Ti6Sn2As (space group P-62m) / HSE06 / density of states within about 0.2 eV of the Fermi level: 0.335 states/eV per atom
Mg2Sc2Ti (space group #139), +0.75% shear strain between [001] and [110] / TPSS / density of states within about 0.2 eV of the Fermi level: 0.833 states/eV per atom
RhCu3Ag2 (space group #38) / PBEsol / density of states within about 0.2 eV of the Fermi level: 0.381 states/eV per atom
Mn3Ga (space group P63/mmc), at 6 GPa / rSCAN (remark: not the ground state) / density of states within about 0.2 eV of the Fermi level: 0.870 states/eV per atom / spin polarisation near the Fermi level: -12.22 % / largest spin moment on one atom: 1.912 μB; vs lab value: Mn3Ga (D0_22, I4/mmm) at ambient pressure: ordered moment 3.29 μB (for Mn, 2b site, total magnitude, tilted 21 deg from c-axis, neutron diffraction)
UPtP2 (space group #129) / r²SCAN / density of states within about 0.2 eV of the Fermi level: 0.813 states/eV per atom / spin polarisation near the Fermi level: 42.14 % / largest spin moment on one atom: 1.720 μB
W2P3 (space group C2/m), on the lattice of W2As3 / EV93 / density of states within about 0.2 eV of the Fermi level: 0.422 states/eV per atom
In2SbAl2P5 (space group #119), on the lattice of In2GaAl2P5 / PBEsol / density of states within about 0.2 eV of the Fermi level: 0.281 states/eV per atom
Mn3Ag2 (space group #139) / optB86b-vdW (remark: doubtful) / density of states within about 0.2 eV of the Fermi level: 0.905 states/eV per atom / spin polarisation near the Fermi level: -10.83 % / largest spin moment on one atom: 2.852 μB
RhCo6Pt (space group #123), -1.5% biaxial strain in the (100) plane / PBEsol / density of states within about 0.2 eV of the Fermi level: 1.280 states/eV per atom / spin polarisation near the Fermi level: -48.02 % / largest spin moment on one atom: 1.765 μB / mean in-plane stress, positive in tension: -4.395 GPa
zinc germanium nitride (ZnGeN2) (space group #166) / PBEsol (remark: doubtful: two programs disagree under PBEsol) / density of states within about 0.2 eV of the Fermi level: 0.247 states/eV per atom
pentacopper silicide (Cu5Si) (space group #189) / PBEsol / density of states within about 0.2 eV of the Fermi level: 0.313 states/eV per atom
NiAg5In4 (space group C2/m), +1.2% biaxial strain in the (001) plane / HSEsol / density of states within about 0.2 eV of the Fermi level: 0.352 states/eV per atom / mean in-plane stress, positive in tension: 1.185 GPa